Computed values

Experiment gives SiO2 (phase not stated) an electron affinity of 0.9 eV. The (0001) surface of α-quartz SiO2 in P3121 (5.4 Å film) was studied in r²SCAN, where its electron affinity equals 4.47 eV.

ordered Cd0.5Hg0.5Se in P-4m2 was studied in HSE, where its calculated VBM–CBM gap equals 0.58 eV.

Within GGA-PBEsol, NbAl in Cmmm is found to have a formation energy from the elements of -0.27 eV atom⁻¹.

Within PBEsol+D3, a two-dimensional structure of β-indium(II) selenide (1-layer slab) is found to have a CBM effective mass of 0.18 m_e.

A substitutional vanadium impurity at the titanium site in TiNiSi2 in P4/mmm (1/8 substitution) was studied in PET-OMat-S (machine-learned potential), where its substitution energy equals 0.65 eV.

Within GGA-PBEsol, GaBP2 in P3m1 is found to have a calculated VBM–CBM gap of 0.24 eV.

Within GGA-PBEsol, SrCaAsBr in P4/mmm is found to have a calculated VBM–CBM gap of 0.00 eV.

ordered CuI0.25Br0.75 in P-43m was studied in PET-MAD-S 1.6 (machine-learned potential), where its bulk modulus K equals 51 GPa.

Within GGA-PBE, a (010)-oriented surface of PtSi2C2Sn in Imm2 (film thickness 8.1 Å) is found to have an electronic DOS in a window of about ±0.2 eV centered on the Fermi energy of 0.203 states/eV per atom.

InAlSe3 in R3c was studied in PET-OMAD-S (machine-learned potential), where its formation energy from the elements equals -0.61 eV atom⁻¹.

When bulk In2O3 (bixbyite, Ia-3) is measured, the optical gap is 3.71 eV. A (0001)-oriented surface of corundum-type indium sesquioxide in R-3c (film thickness 9.8 Å) was studied in HSE06@PBE, where its calculated direct band gap equals 2.642 eV.

Within r²SCAN, a substitutional barium impurity at the sodium site in NaNbSe2 in P6_3/mmc (25% Ba doping, +1.2% biaxial strain in the (0001) plane) (remark: doubtful) is found to have a net spin magnetization integrated over the cell of 0.125 Bohr magnetons and a largest atomic spin magnetic moment of 0.021 Bohr magnetons.